First-principles data

r²SCAN+rVV10 predicts that a free-standing (101) film of 8 cation layers cut from polar orthorhombic (Pca21) ZrO2 (polar axis c, 1×2 cell, with 3 × (F⁻ added on the positive face and O replaced by F on the negative face) per 74 Å² cell) (remark: not checked against measurements) has a mean bond length in cation layer 7 (counted from the polarization's positive face) of 2.143 Å and a mean bond length in cation layer 8 (counted from the polarization's positive face) of 2.049 Å. r²SCAN+rVV10 gives a vacuum-separated HfO2 (101) slab containing 8 cation planes and constructed from the non-centrosymmetric orthorhombic structure (space group Pca2_1) (polar axis c, with 2 H2O taken up on each face and 1 × (H⁺ taken off on the positive face and H⁺ added on the negative face) per 36 Å² cell) (remark: not checked against measurements) a mean bond length in cation layer 7 (counted from the polarization's positive face) of 2.133 Å and a mean bond length in cation layer 8 (counted from the polarization's positive face) of 2.113 Å. r²SCAN+rVV10 predicts that a substrate-free Hf0.5Zr0.5O2 film 8 cation layers thick, cut parallel to the (111) plane of the monoclinic P21/c crystal (Hf and Zr in alternate planes, in-plane lattice relaxed, with areas as cut, bare) (remark: not checked against measurements) has a mean bond length in cation layer 7 (counted from the face with the higher vacuum level) of 2.125 Å and a mean bond length in cation layer 8 (counted from the face with the higher vacuum level) of 2.105 Å.